LiF(100), ligand transfer F* + SiCl(CH3)3 → Cl* + SiF(CH3)3, which hands Cl to a top Li atom (originally bonded to 5 F), 1.18 nm² cell / transition-state theory on ωB97M-V//r²SCAN+rVV10 (remark: r2SCAN+rVV10 missed its lab check on barriers; the products lie above the transition state) / log10 of the rate constant (s⁻¹) from the adsorbed state at 150 °C -3.4 / log10 of the rate constant (s⁻¹) from the adsorbed state at 250 °C -0.3 / log10 of the rate constant (s⁻¹) from the adsorbed state at 350 °C 1.8
clean CoSi2(111) (Si-Co-Si trilayer at the surface) after uptake of 12.8 Cl/nm², reaction HCl(g) → Cl(surface) + 1/2 H2(g), surface unit cell of 1.10 nm² / rev-vdW-DF2//r²SCAN+rVV10 (remark: not checked against measurements; a rebuilt layer, which a real surface needn't reach) / coverage-averaged reaction energy, 0 → this coverage -0.84 eV